Calculated properties

We ran r²SCAN on an O atom (bonded to 3 Ga; 3.43 Å from the defect) (the higher in shift of 2 such) at interstitial H (charge -1; as H on metal; nearest metals Ga at 1.7 Å, Ga at 1.8 Å, Ga at 2.6 Å, Ga at 2.9 Å and Ga at 3.2 Å) in amorphous Ga2O3 (remark: not checked against measurements; a learned potential made the glass; usually not the lowest form at this charge; without the cell's charged background, about 0.2 eV higher per unit of positive charge; with the core hole its sign may differ) and found that its O 1s XPS binding energy shift (initial-state approximation) referenced to the mean of all O sites in the defect-free film is 0.27 eV and its initial-state ΔBE(O 1s) vs. the same atom without the defect is -0.02 eV.

When GaN(10-10):F,H (one F per top Ga, one H per top N) + 6.1 HF nm⁻² (0.99 nm² cell) is calculated with r2SCAN+rVV10 (remark: a rebuilt layer, which a real surface needn't reach), the ⟨q_Bader⟩ before modification, lifted surface Ga bonded to 3 added F is 1.80 e and the average Bader atomic charge after the modification, for lifted surface Ga bonded to 3 of the added F is 2.15 e.

We ran PBEsol ΔSCF on HSE06 geometries on an Al atom (bonded to 4 O at 1.69 to 1.82 Å; 3.3 Å from the defect's centre; 2.7 Å into the amorphous Al2O3 from the interface) at a Si dangling bond (backed by two Si and one O) with P in place of the Si (charge 0; 0.5 Å into the Si from the interface) in a stack of Al2O3 layer on the (001) surface of silicon (remark: atoms' shifts narrowly missed their lab check; one small model of the interface; the frozen core made Al's shifts 12% off in test molecules) and found that its ΔE_B(Al 2p) referenced to the average line position inside the a-Al2O3 layer without the defect is -0.93 eV, its Al 2p binding energy shift due to initial-state effects, relative to the line averaged over the interior of the amorphous Al2O3 before the defect is introduced is -0.78 eV and its core-hole screening part of the aluminum 2p XPS peak shift from the mean position inside the defect-free amorphous Al2O3 layer is -0.15 eV.

We ran ωB97M-V/SMD//B3LYP-D4 with no outer waters on aqueous [Au(C3H3O4)(H2O)3]²⁺ (square planar, singlet, ligand bound by 1 carboxyl O, protonated at carboxyl O; ligand, in any protonation state: malonate) and found that its Au–O(carboxyl) Wiberg bond index is 0.53, its minimum gold–water Wiberg bond index is 0.32 and its Au–H₂O Wiberg bond order (highest value) is 0.42.